Rb2HOBr (P21/m), +1% uniaxial strain along [001] by DFT-r2SCAN -> low-frequency dielectric constant 5.9
NaSr2InI4Br2 (P1) by MACE-MPA-0 (machine-learned potential) -> atomic volume 43.7 A^3/atom
Al3GaNP3 (Pmm2, No. 25) by optB88-vdW -> electron effective mass 0.19 m₀
Mg2Na2PSb (P4mm, No. 99), m/n superlattice, m = 1, n = 1 by DFT-PBEsol -> bulk modulus B0 34 GPa
lanthanum scandium nitride (LaScN2) (R3m, No. 160) by DFT-HSE06 -> calculated Eg^dir 0.793 eV
Ba6MgZnSe8 (R32) by HISS+SOC (remark: without LO-TO splitting) -> highest optical phonon frequency at Γ 376 cm-1
NbRu2Al (Fm-3m), +1.5% uniaxial strain along [111], other dimensions held by DFT-PBEsol -> density of states within about 0.2 eV of the Fermi energy 0.077 states/eV per atom, elastic strain energy 3.916 meV/atom, applied uniaxial stress (σ > 0 for tension) 5.764 GPa
Ba2O6PbPt2Sr (Cm, No. 8), (010) biaxial strain, ε = +1.6% by OFR2 -> calculated Eg^dir 1.080 eV
SrLaAu2P2 (P-3m1) by PBEsol+SOC (remark: doubtful: it includes the strain energy of another functional's geometry) -> formation energy -1.01 eV/atom
intermetallic Fe4CoGa (P4/mmm, No. 123) by DFT-HSE06 -> atomic volume 12.7 A^3/atom
Ca2PBr (R-3m), on the lattice of Ca2PI by PET-OMAD-S (machine-learned potential) -> elastic constant C44 7.71 GPa, Poisson's ratio (Voigt–Reuss–Hill average) 0.265, polycrystalline longitudinal sound velocity 3.970 km/s, polycrystalline transverse sound velocity 2.246 km/s, ΘD (elastic) 243.4 K
intermetallic CoCu5 (Cmmm, No. 65) by r2SCAN+rVV10 -> atomic volume 11.4 A^3/atom
cesium gold phosphide (Cs3Au3P2) (R-3m, No. 166) by rev-vdW-DF2 -> atomic volume 32.3 A^3/atom
intermetallic Mg2ScCu3 (P4/mmm, No. 123) by DFT-r2SCAN -> density of states within about 0.2 eV of the Fermi energy 0.433 states/eV per atom
Ba2Br2MgS2 (I4/mmm, No. 139), +2% biaxial strain parallel to (100), zero out-of-plane strain by PET-OMat-S (machine-learned potential) -> elastic strain energy 5.629 meV/atom, mean in-plane normal stress in the tension-positive convention 1.419 GPa
AlCa2NO2 (Cmc21, No. 36) by SevenNet-l3i5 (machine-learned potential) -> atomic volume 14.9 A^3/atom
Al7AsInN5P2 (Pm, No. 6), -1% [010] uniaxial strain by DFT-PBEsol -> lowest q = 0 optical phonon frequency ν_opt (minus sign if imaginary) 67.33 cm-1
tantalum tungsten nitride (Ta5W3N8) (C2/m, No. 12) by optB88-vdW (remark: doubtful: it includes the strain energy of another functional's geometry) -> formation energy referenced to the P63mc phases of WN and TaN -19.02 meV/atom
intermetallic MgAuZn2 (I4/mmm, No. 139) by DFT-PBEsol -> bulk modulus B0 96 GPa
silver lithium copper bromide (AgLiCu2Br4) (I222, No. 23), lattice fixed to that of KLiCu2Br4 by DFT-PBEsol -> lowest q = 0 optical phonon frequency ν_opt (minus sign if imaginary) -25.10 cm-1
scandium titanium zinc nitride (Sc2TiZnN) (P4/mmm, No. 123) by N12 -> atomic volume 15.4 A^3/atom
SSe3TiZr (P3m1, No. 156), lattice fixed to that of TiMoSSe3 by r2SCAN+D3(BJ) (remark: without LO-TO splitting) -> highest optical phonon frequency at Γ 391 cm-1
half-Heusler IrNbSn by PET-OMAD-S (machine-learned potential) -> formation energy -0.51 eV/atom
La2ZnCd (Pmm2) by optB88-vdW -> density of states within about 0.2 eV of the Fermi energy 1.026 states/eV per atom, average Fermi velocity 2.856 10⁵ m/s
C4Mo2SiZr (P3m1, No. 156) by DFT-PBEsol -> formation energy 0.12 eV/atom
Ga3NP2 (P63mc, No. 186) by DFT-r2SCAN -> volumetric mass density 4.594 g/cm³, mean nearest-neighbour distance 2.156 angstrom, a 3.639 angstrom, lattice parameter c 17.97 angstrom, average distance from the Ga site to its first coordination shell 2.222 angstrom
As3In5P2 (I-4m2, No. 119) by MACE-MPA-0 (machine-learned potential) -> bulk modulus B0 59 GPa
scandium telluride (Sc2Te) (I4/mmm, No. 139), +3% biaxial strain parallel to (001), zero out-of-plane strain by HISS -> calculated energy gap 0.00 eV
Mg5S4Te (I-4m2, No. 119), +2.25% biaxial strain parallel to (001), zero out-of-plane strain by DFT-HSE06 (remark: without LO-TO splitting) -> highest optical phonon frequency at Γ 370 cm-1
Al2AsGa2Sb3 (P3m1, No. 156) by PET-MAD-S 1.6 (machine-learned potential) -> bulk modulus B0 53 GPa
cesium aluminum vanadium telluride (Cs2AlVTe4) (C2, No. 5) by PBEsol+SOC -> magnetic moment per atom 0.25 Bohr magnetons per atom
barium silver arsenide (Ba2AgAs) (Fm-3m, No. 225) by MACE-MPA-0 (machine-learned potential) -> lowest q = 0 optical phonon frequency ν_opt (minus sign if imaginary) 64.13 cm-1